First-principles data

According to r2SCAN meta-GGA, tetragonal IrCo3 (I4/mmm) has a formation energy from the elements of 0.03 eV per atom.
At the r²SCAN+rVV10 level, orthorhombic AuNdSrTe3 (Cmcm) shows a CBM effective mass of 0.70 m_e.
At the r2SCAN meta-GGA level, monoclinic MnAgS2 (C2/m) shows a 4d-projected electron count per Ag site in the occupied bands of 9.8, a band center ε_4d − E_F of occupied Ag states of -4.23 eV, a 3d-projected electron count per Mn site in the occupied bands of 5.2, a band center ε_3d − E_F of occupied Mn states of -3.57 eV, a 3p-projected electron count per S site in the occupied bands of 4.8 and a band center ε_3p − E_F of occupied S states of -3.69 eV.
At the r²SCAN+rVV10 level, Na4Cd3(CO3)4(OH)2 (P21/c) shows an energy offset between the first and second valence bands of 0.00 eV.
According to r2SCAN meta-GGA, rhombohedral Rh10BP4 (R-3m) has a worst-axis resistivity scaling figure of merit ρ_0 × λ of 17.0 ×10⁻¹⁶ Ω m².
At the r2SCAN meta-GGA level, Y2Ir3PdSi4 (P-4m2) shows a formation energy from the elements of -1.08 eV per atom.
At the r²SCAN + spin-orbit coupling level, Li4SeO5 (C2/c) shows a spin splitting of the valence band of 0.00 meV, a VB spin-splitting coefficient α of 0.00 eV Å, an energy separation of the spin-split conduction bands of 0.00 meV and a spin-splitting strength α in the conduction band of 0.00 eV Å.
At the r2SCAN meta-GGA level, monoclinic Zn2CoTi (P21/m) shows a mean Bader basin volume V_Bader of Ti of 10.2 Å³, a mean Bader basin volume V_Bader of Co of 15.1 Å³ and a mean Bader basin volume V_Bader of Zn of 14.3 Å³.